At the LAK level, Pd3TaTi2SiGe2 [Pm, no. 6] (remark: doubtful: it includes the strain energy of another functional's geometry) shows an excess enthalpy over a mechanical mixture of Amm2 Ti2TaPd3Ge3 and Amm2 Ti2TaPd3Si3 of -2.809 meV atom⁻¹.